Calculated properties

Compound & Space group & Case & Functional & Remark & Result \\
\hline
AgCoSn & #139 & - & PBE & - & magnetic moment 0.17 μB per atom \\
Na5LiS6 & Amm2 & at 1 GPa & HSE06@PBE & - & computed smallest direct gap 2.714 eV \\
SnSSe & - & 2D sheet & PBEsol & doubtful & ionization energy 5.89 eV \\
barium aluminum niobate & #123 & - & PBEsol & - & formation energy -3.00 eV per atom \\
MgCdTe2 & P3m1 & at 4 GPa & GLLB-SC & - & hole mass (harmonic mean over directions) 0.381 m_e \\
SiSn & #160 & -3% biaxial strain in the (0001) plane & PBEsol & doubtful: the gap is so narrow that the bands may be inverted & hole mass (harmonic mean over directions) 0.122 m_e \\
InGaAl2O6 & #146 & - & SevenNet-l3i5 (machine-learned potential) & - & lowest optical phonon at the zone centre (negative if imaginary) 159.8 cm⁻¹ \\
Tm3Ni7B2 & #194 & - & PBE & - & formation energy -0.55 eV per atom \\
K2HF & #123 & +2% biaxial strain in the (110) plane & r2SCAN & - & volume 20.8 Å³ per atom \\
Sr2ZrTiO6 & #87 & +0.75% biaxial strain in the (001) plane & MACE-MPA-0 (machine-learned potential) & - & energy relative to the unstrained cell 1.262 meV/atom; mean in-plane stress, positive in tension 2.007 GPa \\
AgGaO2 & P3m1 & - & PBE & doubtful & density of states within about 0.2 eV of the Fermi level 0.200 states/eV per atom \\
SnPt2Se6 & #164 & +3% biaxial strain in the (0001) plane, other dimensions held & r2SCAN+D3(BJ) & - & computed band gap 0.00 eV \\
Ga3AlN3Sb & #25 & - & LDA & - & lowest optical phonon at the zone centre (negative if imaginary) 42.09 cm⁻¹ \\
CeIrAs & P63/mmc & on the lattice of CeNiAs & HSE03 & - & computed band gap 0.00 eV \\
Rb2CrW5O18 & Cmmm & - & PBE+U & - & largest spin moment on one atom 2.110 μB \\
LaPt2GeSi & Pmm2 & - & PBEsol & - & density of states within about 0.2 eV of the Fermi level 0.532 states/eV per atom \\